DFT results

With PBE0-D3(BJ)//ωB97X-D3(BJ), we obtain for the reactant complex (RC) for the insertion reaction MoOCl3 + SiCl2 → MoO(SiCl3)Cl2 in the gas phase (spin doublet) (remark: not checked against measurements) an enthalpy at 298 K with respect to the infinitely separated reactants of -79.6 kJ/mol.
With r2SCAN-D4//ωB97X-D3(BJ), we obtain for the product complex of the gas-phase reaction MoH2Cp2 + Si(NH2)4 → MoH(NH2)Cp2 + SiH(NH2)3 (singlet; second reactant: a molecular model of an amino group; surface modeled: silicon nitride) (remark: not checked against measurements) an enthalpy at 298 K with respect to the infinitely separated reactants of 106.7 kJ/mol.
Calculations on the pre-reaction complex of the gas-phase silylation AlF3 + SiH2Cl2 → Al(SiHCl2)F2 + HF (singlet spin state) with ωB97M-V//ωB97X-D3(BJ) (remark: not checked against measurements) yield an enthalpy at 298 K with respect to the infinitely separated reactants of -59.0 kJ/mol.
Calculations on the entrance-channel complex of the gas-phase TaF5 + Zn(C2H5)2 → Ta(C2H5)F4 + Zn(C2H5)F exchange reaction (singlet spin state) with PBE0-D3(BJ)//ωB97X-D3(BJ) (remark: not checked against measurements) yield an enthalpy at 298 K with respect to the infinitely separated reactants of -20.1 kJ/mol.
With PBE0-D3(BJ)//ωB97X-D3(BJ), we obtain for the product complex of the gas-phase ligand exchange InCp + AlCl3 → InCl + AlCpCl2 (singlet spin state) (remark: not checked against measurements) an enthalpy at 298 K with respect to the infinitely separated reactants of -98.8 kJ/mol.
With ωB97M-V//ωB97X-D3(BJ), we obtain for the reactant complex of the gas-phase protolysis RhCl(PF3)2 + N2H4 → Rh(NH2NH)(PF3)2 + HCl (singlet) (remark: not checked against measurements) an enthalpy at 298 K with respect to the infinitely separated reactants of -158.1 kJ/mol.
With PW6B95-D3(BJ)//ωB97X-D3(BJ), we obtain for the pre-reaction complex of the gas-phase protolysis ScBr3 + N2H4 → Sc(NH2NH)Br2 + HBr (singlet spin state) (remark: not checked against measurements) an enthalpy at 298 K with respect to the infinitely separated reactants of -155.5 kJ/mol.
With ωB97M-V//ωB97X-D3(BJ), we obtain for the entrance-channel complex of the gas-phase RhCl(PF3)2 + AlH(CH3)2 → RhH(PF3)2 + Al(CH3)2Cl exchange reaction (singlet spin state) (remark: not checked against measurements) an enthalpy at 298 K with respect to the infinitely separated reactants of -164.4 kJ/mol.
With ωB97M-V//ωB97X-D3(BJ), we obtain for the reactant complex of the gas-phase oxidative addition RhCp + CH4 → RhH(CH3)Cp (triplet spin state) (remark: not checked against measurements) an enthalpy at 298 K with respect to the infinitely separated reactants of -37.5 kJ/mol.
With PW6B95-D3(BJ)//ωB97X-D3(BJ), we obtain for the post-reaction complex of the ligand exchange WCl6 + Zn(C2H5)2 → W(C2H5)Cl5 + Zn(C2H5)Cl in the gas phase (singlet spin state) (remark: not checked against measurements) an enthalpy at 298 K with respect to the infinitely separated reactants of -105.0 kJ/mol.
With PW6B95-D3(BJ)//ωB97X-D3(BJ), we obtain for the reactant complex of the gas-phase protolysis Pt(acac)2 + HCOOH → Pt(HCOO)(acac) + Hacac (singlet; Hacac: acetylacetone (enol), acac: acetylacetonate) (remark: not checked against measurements) an enthalpy at 298 K with respect to the infinitely separated reactants of -34.2 kJ/mol.
With ωB97M-V//ωB97X-D3(BJ), we obtain for the reactant complex of the gas-phase abstraction Ir(MeCp)(cod) + OH → Ir(cyclo[CH2CH2CHCHCH2CHCHCH])(MeCp) + H2O (doublet; cod: 1,5-cyclooctadiene) (remark: not checked against measurements) an enthalpy at 298 K with respect to the infinitely separated reactants of -56.8 kJ/mol.
With PW6B95-D3(BJ)//ωB97X-D3(BJ) (ωB97X-V for some structures), we obtain for the reactant complex of the gas-phase abstraction Ni(acac)2 + Cl → Ni(CH3C(O)CHC(CH2)O)(acac) + HCl (quartet; acac: acetylacetonate) (remark: not checked against measurements; a ground state's spin is unsure) an enthalpy at 298 K with respect to the infinitely separated reactants of -117.8 kJ/mol.
With ωB97M-V//ωB97X-D3(BJ), we obtain for the pre-reaction complex of the gas-phase silylation CuCl + Si2H6 → Cu(SiH3) + SiH3Cl (singlet spin state) (remark: not checked against measurements) an enthalpy at 298 K with respect to the infinitely separated reactants of -101.1 kJ/mol.
Calculations on the post-reaction complex of the ligand exchange SnCl4 + AlH(CH3)2 → SnHCl3 + Al(CH3)2Cl in the gas phase (singlet spin state) with r2SCAN-D4//ωB97X-D3(BJ) (remark: not checked against measurements) yield an enthalpy at 298 K with respect to the infinitely separated reactants of -152.0 kJ/mol.
With r2SCAN-D4//ωB97X-D3(BJ), we obtain for an intermediate of the gas-phase reaction Al(CH3CH(CH3)O)(CH3)2 + cyclo[OSiH2OSiH2OSiH2] → Al(OSiH2OSiH2OSiH2OCH(CH3)2)(CH3)2 (singlet, with both the old and the new bonds; second reactant: a molecular model of a siloxane ring of three Si; surface modeled: silica) (remark: not checked against measurements) an enthalpy at 298 K with respect to the infinitely separated reactants of -95.8 kJ/mol.